Calculated properties

We ran r2SCAN shifted to the HSE06 gap + spin-orbit coupling on Ag1 Bi1 F6 Fr2 (Fm-3m) and found that its refractive index at long wavelengths is 1.71, its electronic permittivity is 2.93, its refractive index at 589 nm is 1.75, its Abbe number is 28, its onset of direct absorption at 1 per μm is 4.53 eV and its calculated onset above band gap is 0.57 eV. We ran r2SCAN shifted to the HSE06 gap on orthorhombic Tb2TiO5 and found that its refractive index at long wavelengths is 1.98, its electronic permittivity is 3.91, its refractive index at 589 nm is 2.01, its birefringence at long wavelengths is 0.021, its birefringence at 589 nm is 0.023 and its Abbe number is 38. We ran r2SCAN shifted to the HSE06 gap on Na4CrTi3S8 (R3m) and found that its refractive index at long wavelengths is 2.76, its electronic permittivity is 7.64, its refractive index at 589 nm is 3.16, its birefringence at long wavelengths is 0.637, its birefringence at 589 nm is 1.179 and its onset of direct absorption at 1 per μm is 1.64 eV. We ran r2SCAN shifted to the HSE06 gap on Fr2 Ga2 O7 Sb2 (P-3m1) and found that its refractive index at long wavelengths is 1.80, its electronic permittivity is 3.25, its refractive index at 589 nm is 1.84, its birefringence at long wavelengths is 0.050, its birefringence at 589 nm is 0.061 and its Abbe number is 28. When Ba2 Na1 Np1 O6 (Fm-3m) is calculated with r2SCAN shifted to the HSE06 gap, the refractive index at long wavelengths is 1.99, the electronic permittivity is 3.95, the refractive index at 589 nm is 2.04, the Abbe number is 26, the onset of direct absorption at 1 per μm is 3.85 eV and the calculated onset above band gap is 0.71 eV. When Ba1 O6 Po1 Ru1 (P312) is calculated with r2SCAN shifted to the HSE06 gap, the refractive index at long wavelengths is 2.79, the electronic permittivity is 7.78, the birefringence at long wavelengths is 0.890, the birefringence at 589 nm is 0.712, the onset of direct absorption at 1 per μm is 1.60 eV and the calculated onset above band gap is 0.03 eV. When YRhF6 (R-3) is calculated with r2SCAN shifted to the HSE06 gap, the refractive index at long wavelengths is 1.57, the electronic permittivity is 2.46, the refractive index at 589 nm is 1.58, the birefringence at long wavelengths is 0.018, the birefringence at 589 nm is 0.020 and the Abbe number is 56. We ran r2SCAN shifted to the HSE06 gap + spin-orbit coupling on F6 P1 Tl1 (R-3m) and found that its refractive index at long wavelengths is 1.53, its electronic permittivity is 2.34, its refractive index at 589 nm is 1.54, its birefringence at long wavelengths is 0.001, its birefringence at 589 nm is 0.001 and its Abbe number is 53. When C6H4N6 (P21/c) is calculated with r2SCAN+rVV10 shifted to the HSE06 gap, the refractive index at long wavelengths is 1.94, the electronic permittivity is 3.75, the refractive index at 589 nm is 2.02, the birefringence at long wavelengths is 0.375, the birefringence at 589 nm is 0.424 and the Abbe number is 15. When Ge1 Na2 Te4 U1 (P2/m) is calculated with r2SCAN+rVV10 shifted to the HSE06 gap, the refractive index at long wavelengths is 3.01, the electronic permittivity is 9.06, the refractive index at 589 nm is 3.49, the birefringence at long wavelengths is 0.430, the birefringence at 589 nm is 0.945 and the onset of direct absorption at 1 per μm is 1.59 eV. We ran r2SCAN shifted to the HSE06 gap on Wadsley–Roth Nb9O21(PO4) (I-4) and found that its refractive index at long wavelengths is 2.15, its electronic permittivity is 4.64, its refractive index at 589 nm is 2.23, its birefringence at long wavelengths is 0.020, its birefringence at 589 nm is 0.019 and its Abbe number is 21. When F1 La1 Te1 (P4/nmm) is calculated with r2SCAN shifted to the HSE06 gap + spin-orbit coupling, the refractive index at long wavelengths is 2.75, the electronic permittivity is 7.55, the refractive index at 589 nm is 3.09, the birefringence at long wavelengths is 0.208, the birefringence at 589 nm is 0.272 and the onset of direct absorption at 1 per μm is 1.58 eV. We ran r2SCAN+rVV10 shifted to the HSE06 gap on Ba2 Cs2 S6 U1 (C2/m) and found that its refractive index at long wavelengths is 2.08, its electronic permittivity is 4.32, its refractive index at 589 nm is 2.23, its birefringence at long wavelengths is 0.088, its birefringence at 589 nm is 0.129 and its onset of direct absorption at 1 per μm is 2.79 eV. We ran r2SCAN shifted to the HSE06 gap on Cs4 Cu1 K2 O8 Si2 (P4_2/mnm) and found that its refractive index at long wavelengths is 1.66, its electronic permittivity is 2.74, its refractive index at 589 nm is 1.68, its birefringence at long wavelengths is 0.018, its birefringence at 589 nm is 0.022 and its Abbe number is 45. When Cs3 N3 Tc1 (C2/m) is calculated with r2SCAN+rVV10 shifted to the HSE06 gap, the refractive index at long wavelengths is 2.28, the electronic permittivity is 5.21, the refractive index at 589 nm is 2.53, the birefringence at long wavelengths is 0.432, the birefringence at 589 nm is 0.641 and the onset of direct absorption at 1 per μm is 2.22 eV. We ran r2SCAN+rVV10 shifted to the HSE06 gap on Cu2 Rb2 Te4 Zr1 (C222) and found that its refractive index at long wavelengths is 2.61, its electronic permittivity is 6.79, its refractive index at 589 nm is 3.02, its birefringence at long wavelengths is 0.130, its birefringence at 589 nm is 0.243 and its onset of direct absorption at 1 per μm is 2.29 eV.